Simulation summary

bare Cu(111) surface, surface Cu atom (bonded to 9 Cu, and to Cl of the adsorbate; level with the adsorbate-free surface's top heavy atom; one of 3 alike) beside reacted ZnCl2 (split into ClZn (on Cu) and Cl (on Cu)), adsorbed at an areal density of 1.14/nm² / RPBE ΔSCF on r²SCAN+rVV10 geometries (remark: its lab check passed, but had no case like this; other products may be lower) / Fermi-referenced Cu 2p3/2 XPS binding energy calibrated to a single measured peak 932.56 eV / ΔEB(Cu 2p3/2) relative to the substrate line -0.25 eV